crystal & space group & case & theory & remark & result \\
\hline
m-zirconia & - & Mg atom occupying a Zr lattice site (Mg(Zr)), 1E20 defects/cc, defect charge -2, free-carrier scattering off & HSE06 (partly with r2SCAN force constants) + T-matrix and Boltzmann transport & the same calculation in r2SCAN missed its lab check on dopants that give free carriers; the defect's scattering is probably a little low; the host's anharmonic force constants fit less well than usual & mode-averaged phonon-defect scattering rate at ν = 1.5 THz 3.8 ns⁻¹; mode-averaged phonon-defect scattering rate at ν = 2 THz 13 ns⁻¹; mode-averaged phonon-defect scattering rate at ν = 3 THz 68 ns⁻¹; mode-averaged phonon-defect scattering rate at ν = 4 THz 86 ns⁻¹; mode-averaged phonon-defect scattering rate at ν = 6 THz 100 ns⁻¹; mode-averaged phonon-defect scattering rate at ν = 8 THz 100 ns⁻¹ \\
H2O adsorbed on GaN(0001), with H on three in four of the top Ga atoms & - & molecular adsorbate, areal density 0.95 nm⁻² & r2SCAN+rVV10 & not checked against measurements; the slab has an unscreened polarization field & E_ads (negative for stable adsorption) -1.41 eV \\
atomic Rh adsorbed on Si-terminated MnP-type RhSi(011) (axes b < a < c) & - & - & RPBE//rev-vdW-DF2 & the same calculation in rev-vdW-DF2 missed its lab check & E_f vs. bulk Rh 0.54 eV \\
Si(GeH₃)₂(OH)–H in an aqueous environment & - & prior to attack on the bond marked by the dash & ωB97M-V/SMD//B3LYP-D4 & - & Wiberg bond order between the central Si and the leaving H 0.93; q_IAO(central Si) 0.78 e; q_IAO(leaving H) -0.14 e; E_HOMO -9.087 eV; E(LUMO) (may correspond to a diffuse state) 0.900 eV \\
the gas-phase dissociation ZrCl2(NH2)⁺ → ZrCl2 + NH2⁺ & - & - & ωB97M-V//ωB97X-D3(BJ) & not checked against measurements & 0 K dissociation energy 8.52 eV \\
a-SiO₂ (4.1 OH/nm²) & - & reaction O-[C3H9Si]* + RuCp2 → O-Ru(C5H5)* + [C3H9Si]C5H5 (RuCp2 = bis(cyclopentadienyl)ruthenium) at a full inhibitor layer of (dimethylamino)trimethylsilane (bound by SiMe3(NMe2) + H* → SiC3H9* + C2H7N; 2.8 per nm²), less one molecule per cell,, simulation cell cross-section 1.45 nm² & ωB97M-V//r2SCAN+rVV10 & not checked against measurements; a higher saddle may lie on the way; an unconfirmed saddle; one patch of a glass that a learned potential made; the slab has a lower form & transition-state energy relative to the separated reactants 3.39 eV; surface reaction barrier starting from the adsorbed state 4.16 eV \\
a-HfO₂ (6.7 OH/nm²) & - & reaction C3H7Cl2OSi* + H* → C3H8Cl2OSi at a full inhibitor layer of trichloro(propyl)silane (bound by Si(nPr)Cl3 + H* → SiC3H7Cl2* + HCl; 2.5 per nm²), simulation cell cross-section 1.19 nm² & transition-state theory on rev-vdW-DF2//r2SCAN+rVV10 & r2SCAN+rVV10 missed its lab check on layers' densities and losses; one patch of a glass that a learned potential made; the loss may only thin the layer & log10(r_net / s⁻¹) per site at 150 °C, competing reactions neglected -7.9; log10(r_net / s⁻¹) per site at 250 °C, competing reactions neglected -2.8; log10(r_net / s⁻¹) per site at 350 °C, competing reactions neglected 0.6; log10(r_net / s⁻¹) per site at 450 °C, competing reactions neglected 3.1 \\
indium gallium oxide (amorphous, 3 In per 1 Ga) & - & O atom (bonded to 4 In; 3.74 Å from the defect) at interstitial H (charge -1; as H on metal; nearest metals Ga at 1.7 Å, In at 1.7 Å, Ga at 2.6 Å, In at 2.9 Å and In at 3.4 Å) & r2SCAN & not checked against measurements; a learned potential made the glass; usually not the lowest form at this charge; includes a lasting rearrangement of the glass; without the cell's charged background, about 0.2 eV higher per unit of positive charge; with the core hole its sign may differ & initial-state O 1s core-level binding energy shift relative to the O average in the defect-free film 0.43 eV; initial-state O 1s core-level binding energy shift relative to the same atom in the defect-free structure 0.17 eV \\
gaseous PCl2(SH) & - & name: dichloro(sulfanyl)phosphine & CCSD(T)//ωB97X-D3(BJ) & not checked against measurements & first vertical ionization energy 9.89 eV; adiabatic ionization energy (AIE) 9.29 eV; EA (adiabatic) 1.40 eV; vertical electron detachment energy of the anion 3.32 eV \\
the gas-phase dissociation NCl2Br⁻ (much stretched) → NCl2 + Br⁻ & - & - & ωB97M-V//ωB97X-D3(BJ) & not checked against measurements & 0 K dissociation energy 0.23 eV \\
B-substituted wurtzite GaN (16.7% cation-site substitution) & - & stress-free, Ga₄₀B₈N₄₈ SQS supercell, one configuration, monodomain & r2SCAN+rVV10 & functionals disagree widely & clamped-ion contribution to the piezoelectric constant e33 -0.90 C m⁻²; e33^int 0.87 C m⁻² \\
β-Si₃N₄ (0001) with surface densities of 6.0 nm⁻² for NH₂ and 6.0 nm⁻² for NH & - & B atom (in BClH2N; bonded to N and Cl, and to N of the surface) of the adsorbed product of the step N-BCl2* + NH3 → N-BCl(NH2)* + HCl (earlier: BCl3 binds at N-H and loses Cl as HCl), surface concentration Γ = 0.67 nm⁻² & PBEsol ΔSCF on r2SCAN+rVV10 geometries & not checked against measurements; the product may have lower forms & B 1s core-level shift with respect to B bound to 3 Cl atoms in gaseous BCl₃ -4.78 eV \\
amorphous In-Ga-Zn-O (In:Ga:Zn = 1:1:4) & - & O atom (bonded to 1 In and 3 Zn; 2.98 Å from the defect) at an O vacancy holding two H (charge 0; as two H on metals; the missing O was bonded to 1 Ga and 2 Zn; nearest metals Zn at 1.8 Å, Zn at 1.9 Å, Ga at 2.4 Å, Zn at 3.3 Å and Ga at 3.3 Å) & LAK on r2SCAN geometries & such values missed their lab check; a learned potential made the glass & ¹⁷O quadrupolar coupling constant C_Q 1.87 MHz \\
gas-phase reaction [V(NH2)4]2 → 2 V(NH2)4 & - & - & a collision-limit estimate on ωB97M(2)//PBE0-D3(BJ) & not checked against measurements; a ground state's spin is unsure & log10 of an upper bound on the high-pressure rate constant in s⁻¹ at 200 °C 9.9; log10 of an upper bound on the high-pressure rate constant in s⁻¹ at 300 °C 11.7; log10 of an upper bound on the high-pressure rate constant in s⁻¹ at 400 °C 13.0 \\
Zr-substituted perovskite SrTiO₃ (4 Zr on Ti sites per 8 formula units) & - & single quasi-random supercell, zero stress & LDA & not checked against measurements & E − 0.5 E(perovskite SrTiO₃) − 0.5 E(perovskite SrZrO₃) 99.7 meV per formula unit \\
ABC-type thermal ALD of Rh on Rh(111) (A = Rh(acac)3, B = CH₃CH₂I, C = H₂) & - & doses: 10 Pa for 2 s then 100 Pa for 10 s then 100 Pa for 10 s, with 5 s purges, acac: acetylacetonate & a mean-field microkinetic model on RPBE//rev-vdW-DF2 (worse than guessing on published processes) & this model missed its lab check; the model has no sink for the precursor's carbon, so any that stays limits growth; no growth of Rh; that may be false, as this functional puts deposition too far uphill & net Rh growth per cycle at 100 °C 0.00 atoms/nm²; net Rh growth per cycle at 200 °C 0.00 atoms/nm²; net Rh growth per cycle at 300 °C 0.00 atoms/nm²; net Rh growth per cycle at 400 °C 0.00 atoms/nm² \\
Mo_W + H adatom pair in a suspended 2H-WS₂ monolayer & - & - & HSE06 & the same atoms are lower as another defect; such values missed their lab check & ε(+/0) − Ev 1.08 eV; Ec − ε(+/0) 1.28 eV; (+1/0) transition level referenced to vacuum -5.03 eV \\
the gas-phase dissociation PbF4⁻ → PbF3 + F⁻ & - & - & ωB97M-V//ωB97X-D3(BJ) & not checked against measurements & 0 K dissociation energy 3.73 eV \\
clean (110) surface of RuAl & - & surface Ru atom (bonded to 6 Al and 4 Ru, and to O of the adsorbate; level with the adsorbate-free surface's top heavy atom) beside reacted Si(OEt)4 (split into C6H15O3Si (on Al and Ru) and C2H5O (on Al and Ru)), surface concentration Γ = 1.00 nm⁻² & PBEsol ΔSCF on r2SCAN+rVV10 geometries & its lab check passed, but had no case like this; other products may be lower & XPS chemical shift of Ru 3d5/2 from the substrate component 0.09 eV \\
alpha-quartz germanium dioxide & No. 152 & Cu interstitial migration, path: the lowest for long-range travel along one line, charge +1 & r2SCAN & not checked against measurements & lowest principal value of the migration dipole tensor, P_saddle − ⟨P_ground⟩ with the ground state averaged over its orientations (positive when it dilates the lattice) -1.4 eV; intermediate principal value of the saddle-point elastic dipole tensor relative to the orientation-averaged ground state (positive = expansive) 0.1 eV; largest principal value of the saddle-point elastic dipole tensor relative to the orientationally averaged ground-state dipole tensor (positive for lattice expansion) 2.1 eV \\
F-transfer step from adsorbed Al(CH₃)₃F to the Mo(321) surface, Al(CH₃)₃F* → Al(CH₃)₃* + F* & - & - & RPBE//rev-vdW-DF2 & a bond is so stretched that an adsorbate may be little more than its pieces; only an estimate, as no saddle converged & activation barrier relative to the adsorbed reactant 0.32 eV \\
slab of Si(111) whose top-layer atoms are each capped with one H & - & etch step (*Si)3Si• + FNO(g) → (*Si)3SiF + NO(g) (the dangling bond taking F from FNO), supercell cross-section 1.15 nm² & HSE06-D3(BJ)//r2SCAN+rVV10 & not checked against measurements; other bonds change too & ΣE(isolated products) − ΣE(isolated reactants) -2.98 eV; reaction energy before product desorption (relative to isolated reactants) -3.46 eV; desorption energy E_des of the volatile product 0.48 eV \\
HfZrO4 & Pc & N on O's site, polar orthorhombic phase, Hf and Zr in alternate (001) planes, charge +2, spin 1/2, on the O site with 2 Hf and 1 Zr at a mean 2.11 Å, about C1 symmetry, nucleus: N with 1 O at 1.38 Å, 1 Hf at 2.10 Å and 1 Zr at 2.22 Å, part of the defect and with the most spin & r2SCAN on HSE06 geometries & in a test radical the isotropic part was over 25% off the all-electron value & isotropic ¹⁴N hfcc 52.9 MHz; nitrogen-14 anisotropic hyperfine parameter (A∥ − a)/2 39.3 MHz \\
RuSi & Pm-3m & randomly placed Si atoms on Ru sites, 2.8 per 100 lattice sites, or 6% of the Ru sites & r2SCAN on PBEsol geometries & - & approximate Si share of the projected DOS at the Fermi level 25 %; approximate Ru share of the projected DOS at the Fermi level 75 % \\
gaseous VCl2 & - & - & ωB97M-V//PBE0-D3(BJ) & - & spin multiplicity of the ground state 4 \\
amorphous In-Ga-Zn-O (In:Ga:Zn = 2:1:1) & - & O atom (bonded to 3 In and 1 Zn at 1.96 to 2.30 Å), pristine structure from quench run 4 & HSE06 on r2SCAN geometries & such values missed their lab check; a learned potential made the glass & ¹⁷O quadrupolar coupling constant C_Q -2.42 MHz \\
a-Al₂O₃ (7.2 OH/nm²) & - & reaction C4H11Si* + H* → C4H10 + H2Si* at a full inhibitor layer of butylsilane (bound by SiH3(nBu) + H* → SiC4H11* + H2; 2.7 per nm²), simulation cell cross-section 1.11 nm² & r2SCAN+rVV10 & this method missed its lab check on layers' densities and losses; one patch of a glass that a learned potential made; the slab has a lower form & energy barrier 1.78 eV; reaction energy ΔE, products in the adsorbed state -0.52 eV; reaction energy after desorption of the gaseous product 0.09 eV; E_des of the gaseous product 0.61 eV \\
splitting of chemisorbed PH₂ into adsorbed PH and a hydrogen adatom on Al-terminated θ-CuAl₂(001) & - & - & rev-vdW-DF2 & not checked against measurements & ΔrE for separately adsorbed species -0.42 eV \\
the intermediate in the aqueous cleavage of the Si-O bond of Si(OSiH3)2F-OSiH3 (a cluster model of SiO2) by acid hydrolysis with H3O⁺ & - & 3 further explicit waters, etchant at 1 mol/L, associative path; at this point: adduct & ωB97M-V/SMD//B3LYP-D4 & - & Wiberg bond order between the central Si and the leaving O 0.72; q_IAO(central Si) 1.92 e; q_IAO(leaving O) -1.01 e \\
zincblende Si₀.₅Ge₀.₅ & No. 216 & C interstitial defect (Cᵢ), an ordered alloy, charge -1, spin 1/2, about Cs symmetry, nucleus: Si with 4 Ge at 2.40 to 2.49 Å, 5.86 Å from the atom with the most spin & DD-PBE0 on HSE06 geometries & the isotropic part lacks core polarization & A_iso(²⁹Si) -73.0 MHz; silicon-29 dipolar hyperfine coupling constant (A∥ − A_iso)/2 -4.63 MHz \\
O₂ interstitial in amorphous InGaZnO₄ with a low mass density of 5.53 g cm⁻³ & - & adjacent to a void, where the charge 0 state is a triplet O₂ molecule with no metal bound to either O & DD-PBE0 & a learned potential made the glass; not checked against measurements, and a related check on crystals missed; one site in one model & correlation energy U including structural relaxation 0.36 eV \\
bixbyite indium oxide & - & Sn atom occupying an In lattice site (Sn(In)), charge-state-specific ground-state geometry & HSE06 & not checked against measurements & defect relaxation volume in charge state +1 at EF = E_VBM -2.0 Å^3; relaxation volume of the defect with charge +1, electron chemical potential at the CBM 4.0 Å^3; sensitivity of the defect formation energy to biaxial tensile strain in the (001) plane, charge state +1, electron chemical potential at the VBM 22 meV/%; strain derivative of the defect formation energy for uniaxial stress along [110] (tensile strain positive), charge state +1, EF at the VBM, minimum over defect orientations -2 meV/%; max ∂E_form/∂ε for [110] uniaxial stress, tension positive, maximum taken over orientations, charge state q = +1, εF = VBM 17 meV/% \\